Calculated properties

Crystal; Space group; Method; Remark; Mixing energy relative to Sr2SbBr and Sr2AsBr in the I41/amd structure [meV atom⁻¹]
Sr4SbAsBr2; I-4m2; r2SCANh; doubtful: it includes the strain energy of another functional's geometry; 7.498